reaction Rh(EtCp)(cod)* → Rh(cyclo[C(CHCH3)CHCHCHCH])(cod)* + H* on Rh(211) precovered with 7.3 CO per nm², 1.78 nm² cell, cod: 1,5-cyclooctadiene by RPBE//rev-vdW-DF2 (remark: the barrier may be too high, as the path starts above the reactants' lowest state) -> apparent activation energy relative to the gas-phase reactant 4.71 eV, coverage-induced shift of the transition-state energy from its clean-surface value, both relative to the gas phase 3.68 eV
Si-H bond cleavage of cluster Si(GeH$_{3}$)$_{3}$-H (SiGe model) by H2O(aq) helped by H$_{3}$PO$_{4}$, direct reaction in 1 M etchant without forming an adduct, 3 extra explicit solvent waters by r2SCAN-D4/SMD//B3LYP-D4 (remark: this method missed its lab check) -> overall free-energy barrier ΔG‡ (25 °C, largest climb from the reactants or any earlier minimum) 132.2 kJ/mol, decadic logarithm of the Eyring–Polanyi rate per bond in s⁻¹ at 25 °C with etchant at 1 mol dm⁻³ -10.4
amorphous InGaZnO_x (In/Ga/Zn molar ratio 1/1/2), Zn atom (with a share of the trapped electrons; neighbours O at 1.93, 1.95 and 1.98 Å; nearest metal Ga at 2.47 Å; 1.49 Å from the defect) at an O vacancy (charge 0; the missing O was bonded to 2 Ga and 1 Zn; nearest metals Zn at 1.5 Å, Ga at 1.8 Å, Ga at 2.1 Å, Zn at 3.1 Å and Zn at 3.3 Å) by HSE06 on r2SCAN geometries (remark: such values missed their lab check; a learned potential made the glass; includes a lasting rearrangement of the glass; the sign means little, as η is near 1) -> ⁶⁷Zn NQCC (C_Q) 17.2 MHz, quadrupolar asymmetry 0.78
La$_{2}$O$_{3}$(0001) (hexagonal phase, clean surface), surface O atom (bonded to 4 La; 0.9 Å below the adsorbate-free surface's top heavy atom) beside reacted SiCl4 (split into Cl3Si (on La and O) and Cl (on La)), θ = 0.83 nm⁻² by r2SCAN ΔSCF on r2SCAN+rVV10 geometries (remark: its lab check passed, but had no case like this; the substrate's O line converged slowly; other products may be lower; a little less sure, as it converged slowly) -> O 1s core-level shift with respect to the substrate line -0.24 eV, O 1s XPS shift due to final-state effects, measured from the substrate's own peak 0.11 eV
bare rutile SnO$_{2}$(110), ordered monolayer of the carboxylic acid C13H23F3O2 (R-COOH → RCOO* + H*, R = 12,12,12-trifluorododecyl, H* on a surface anion), surface density 4.66 molecules per nm², 2 in each cell by BEEF-vdW on rev-vdW-DF2 geometries (remark: this kind of calculation missed its lab check; sensitive to the slab's thickness; such changes were mostly too negative; not every molecule is bonded to the surface; protons moved, so the layer isn't quite the equation's product) -> ΔΦ (vacuum level shift, no band bending) -0.27 eV
bare InP(110), etch step CHF3(g) → CHF2 (on 1 P) + F (on 1 In) (CHF3 breaking its C-F bond), 1.47 nm² cell by transition-state theory on r2SCAN+rVV10 (remark: not checked against measurements) -> log10 of the rate per empty site in s⁻¹ for gas-phase reactant at 1 Torr crossing the barrier at 25 °C -13.0, log10 of the rate per empty site in s⁻¹ for gas-phase reactant at 1 Torr crossing the barrier at 250 °C -6.7, log10 of the rate per empty site in s⁻¹ for gas-phase reactant at 1 Torr crossing the barrier at 600 °C -3.0, log10 k (k in s⁻¹) at 25 °C, starting from the adsorbed state -8.2, log10 k (k in s⁻¹) at 250 °C, starting from the adsorbed state 0.3, log10 k (k in s⁻¹) at 600 °C, starting from the adsorbed state 4.8
cubic RhAl (rhodium aluminide) (Pm$\bar{3}$m), solute Sc atoms, chemical potentials bounded by the elemental phases or spontaneous vacancy formation, competing compounds not considered by r²SCAN (remark: this method missed its lab check; may not be converged with the cell's size; this route is in doubt) -> equilibrium activation energy for diffusion by the Rh vacancy mechanism, relative to its most stable site (Rh-rich limit) 9.69 eV, equilibrium activation energy for diffusion by the Rh vacancy mechanism, relative to its most stable site (Al-rich limit) 4.34 eV
gaseous Mo(vtms)(CO)4, name: tetracarbonyl(vinyltrimethylsilane)molybdenum by binary-encounter-Bethe (BEB) theory on G0W0 levels//ωB97X-D3(BJ) (remark: not checked against measurements; a structure keeps a stray imaginary mode) -> electron-impact ionisation rate coefficient for Maxwellian electrons at kT = 2 eV 1.6e-15 m³/s, electron-impact ionisation rate coefficient for Maxwellian electrons at kT = 3 eV 9.6e-15 m³/s, electron-impact ionisation rate coefficient for Maxwellian electrons at kT = 5 eV 5.3e-14 m³/s, electron-impact ionisation rate coefficient for Maxwellian electrons at kT = 10 eV 2.6e-13 m³/s
amorphous InGaZnO_x (In/Ga/Zn molar ratio 2/3/1), O atom (bonded to 1 In and 2 Ga at 1.83 to 2.24 Å), defect-free, melt-quenched sample 4 by LAK on r2SCAN geometries (remark: such values missed their lab check; a learned potential made the glass) -> C_Q(¹⁷O) 4.68 MHz
the aqueous oxidation of the Si-B bond of SiH2(OH)-BH3⁻ (a cluster model of boron-doped silicon) by peracetic acid with HF, 3 further explicit waters, etchant at 1 mol/L, its parts already together, one-step oxidation by ωB97M-V/SMD//B3LYP-D4 (remark: this method missed its lab check; another of the molecules may react from a side branch more easily) -> gas-phase electronic term ΔE‡_gas of the Gibbs energy of activation at 25 °C -7.8 kJ/mol, continuum solvation contribution to the Gibbs energy of activation at 25 °C 51.9 kJ/mol, ZPE contribution to ΔG‡ at 25 °C 3.3 kJ/mol, thermal contribution to the activation enthalpy (excluding zero-point energy) at 25 °C -1.6 kJ/mol, entropic contribution (−TΔS‡) to the Gibbs free energy of activation at 25 °C 53.4 kJ/mol
α-cristobalite SiO$_{2}$(101) with 4.9 Q³ silanols/nm², N atom (in C4H14HfN3; bonded to 2 C and Hf; one of 2 alike) of the adsorbed product of the step O-Hf(C5H5)(NMe2)2* + NH3 → O-Hf(NH2)(NMe2)2* + CpH (earlier: HfCp(NMe2)3 binds at O-H and loses NMe2 as HNMe2), θ = 0.61 nm⁻² by r2SCAN ΔSCF on r2SCAN+rVV10 geometries (remark: not checked against measurements; the product may have lower forms) -> core-level N 1s binding-energy shift relative to N bonded to 2 C and Hf in gaseous HfCp(NMe2)3, a mean over 3 such atoms 0.15 eV, initial-state contribution to the N 1s core-level binding-energy shift relative to N bonded to 2 C and Hf in gaseous HfCp(NMe2)3, averaged over 3 such atoms 0.53 eV, ΔE$_{FS}$, final-state part of the N 1s CLS referenced to N bound to 2 C and Hf in gaseous CpHf(NMe2)3, mean of 3 such atoms -0.38 eV
K_W substitutional defect in amorphous W$_{50}$Si$_{20}$N$_{30}$, unweighted average over sites by r²SCAN (remark: not checked against measurements; a learned potential made the glass; the glass settled further at some sites) -> substitution energy relative to bulk K and bulk W 3.35 eV